DFT results

Compound	Space group	Case	Functional	Result
MnCoB2	Pmc21	(102) surface	r²SCAN	surface energy 2.0 J/m2
AlGa4Co	I4/mcm, no. 140	-	r²SCAN	density 6.58 g/cm³; energy above competing phases 36 meV/atom; cohesive energy 3.42 eV/atom; states at Fermi level 0.38 per eV per atom
Hf2Cu2O5	C2/c, no. 15	-	r²SCAN	volume 13 Å³/atom
V2NiH6	P21/m	-	r²SCAN	net magnetic moment 0.0 μB/atom
BiAl2Se5	P-1	-	r²SCAN+rVV10	volume 28 Å³/atom
CdScCeH7	C2/m, no. 12	-	r²SCAN+rVV10	formation energy -0.4 eV/atom
FeCu3O3	Amm2, no. 38	-	r²SCAN+U	net magnetic moment 0.0 μB/atom
Mn2Y2Te5	C2/m, no. 12	-	r²SCAN+rVV10	computed least direct gap 0.79 eV